Computed values

We ran DFT (LDA) on the Ta_Ti defect in tetragonal Nb1 O6 Pb2 Ti1 [P4/mmm] (1 in 4) and found that its a-axis length is 3.965 Å, its cell length c is 7.915 Å, its avg. dopant–NN distance (6 neighbors) is 1.976 Å and its volumetric strain based on volume per atom is 1.127 %.
When Se substituting for Br (3-fold site) in orthorhombic BaBr2 [Pnma] (1 in 16) is calculated with DFT (r2SCAN), the a-axis length is 8.340 Å, the lattice constant b is 4.918 Å, the cell length c is 10.10 Å, the avg. dopant–NN distance (3 neighbors) is 3.458 Å and the volumetric strain based on volume per atom is 0.156 %.